Simulation summary

With r2SCAN+rVV10, we obtain for an O atom (in C4H12NOSi; bonded to C and Si; accepting an H bond from O) of the adsorbed product of the step O-SiMe2(NMe2)* + N2O → O-SiMe(NMe2)(OMe)* + N2 (earlier: SiMe2(NMe2)2 binds at O-H and loses NMe2 as HNMe2) on α-cristobalite SiO$_{2}$(101) surface with 4.9 single silanol groups per nm² (adsorbed at a surface density of 0.61 × 10¹⁴ per cm²) (remark: the product may have lower forms) an O–C bond length of 1.44 Å, an O–Si bond length of 1.65 Å, a H···acceptor distance of the hydrogen bond accepted from O of 1.92 Å and a height above the topmost non-hydrogen atom of the adsorbate-free surface of 1.3 Å. Calculations on an O atom (bonded to C and Si; accepting an H bond from O) of intact adsorbed Si(nPr)(OMe)3 on hydroxylated monoclinic HfO2(-111), with 2.3 terminal OH and 2.3 bridging OH per nm² (coverage 0.76 per nm²) with r2SCAN+rVV10 yield an O–C bond length of 1.42 Å, an O–Si bond length of 1.68 Å, a H···acceptor distance of the hydrogen bond accepted from O of 1.64 Å and a height above the topmost non-hydrogen atom of the adsorbate-free surface of 1.8 Å.